With ωB97M-V//ωB97X-D3(BJ), we obtain for the gas-phase electron-impact dissociative ionization e + FeI(CO)<sub>2</sub> → Fe(CO)<sub>2</sub>⁺ + I + 2e (remark: not checked against measurements) a minimum energy thermochemically required for the reaction at 0 K of 9.31 eV.

Calculations on an O atom (bonded to 2 In, 1 Ga and 1 Zn; 3.08 Å from the defect) at an O vacancy holding one H (charge +1; as H on metal; the missing O was bonded to 1 In, 1 Ga and 1 Zn; nearest metals In at 1.7 Å, Ga at 2.1 Å, Zn at 2.2 Å, Zn at 2.8 Å and Ga at 3.0 Å) in amorphous InGaZnO4 (cooled at 3 K/ps) with r2SCAN (remark: such values missed their lab check; a learned potential made the glass) yield a ¹⁷O quadrupole coupling constant (C_Q) of -1.91 MHz and an EFG asymmetry parameter η of 0.79.

Calculations on the reaction O-H* + AlMe3 → O-AlMe2* + CH4 (AlMe3 = trimethylaluminium) at a full inhibitor layer of (dimethylamino)trimethylsilane (bound by SiMe3(NMe2) + H* → SiC3H9* + C2H7N; 2.8 per nm²), less one molecule per cell, on amorphous SiO2 with 4.1 OH per nm² (1.45 nm² cell) with r2SCAN+rVV10 (remark: one patch of a glass that a learned potential made; the slab has a lower form) yield a TS bond length of the reacting H–C pair of 1.61 Å, a shorter reacting Al-O distance at the transition state of 1.96 Å, a TS Al···O distance, longer reacting contact of 2.79 Å, a TS bond length of the reacting O–H pair of 1.09 Å and a TS bond length of the reacting Al–C pair of 2.11 Å.

With r2SCAN ΔSCF on r2SCAN+rVV10 geometries, we obtain for a C atom (in C2H6N; bonded to 3 H and N; 1.7 Å above the adsorbate-free surface's top heavy atom) of reacted Sn(NMe2)4 (split into C6H18N3Sn (on Si) and C2H6N (on Si)) on bare Si(100) slab with p(2×2) dimer buckling (0.85 nm⁻² coverage) (remark: not checked against measurements; other products may be lower) a ΔE<sub>B</sub>(C 1s) vs. gas-phase Sn[N(CH3)2]4 (C bonded to 3 H and N) of -0.39 eV, an initial-state C 1s binding-energy shift vs. C bound to 3 H and N in gas-phase TDMASn of 1.22 eV and a final-state (screening) part of the C 1s shift (relative to C bonded to 3 H and N in gaseous Sn(NMe2)4) of -1.61 eV.